DFT results

With LDA, we obtain for an atomically thin sheet of monoclinic Bi1 Br1 S1 (space group P21/m, No. 11) (thickness of 2 layers) an IP of 6.91 eV.
Calculations on the (100) surface plane of tetragonal Cd3 Se1 Te4 Zn2 (space group I-4m2, No. 119) (8.8-Å-thick slab) with LDA yield an IP of 5.43 eV.
Calculations on the (100) surface plane of tetragonal Cs4 O4 Ru1 (space group I4/m, No. 87) (17.0-Å-thick slab) with PBEsol (remark: not the ground state) yield an IP of 1.38 eV.
With HSE06, we obtain for an atomically thin sheet of Ge1 S2 Se4 Sn2 an IP of 6.44 eV.